compound & case & theory & remark & shortest adsorbate-to-substrate Si–Ru bond distance [Å] & shortest Si(adsorbate)–Si(surface) bond length [Å] & shortest adsorbate-to-substrate H–Ru bond distance [Å] & maximum Si-H bond length within the adsorbate [Å] & d_Si–Cl of the adsorbed species [Å] \\
\hline
SiH3Cl adsorbed on Ru/Si-terminated CsCl-type RuSi(110) precovered with 3.1 PF3 per nm² & 0.97 nm² of surface per periodic cell & rev-vdW-DF2 & it may split as it lands & 2.39 & 2.90 & 1.67 & 1.85 & 2.08 \\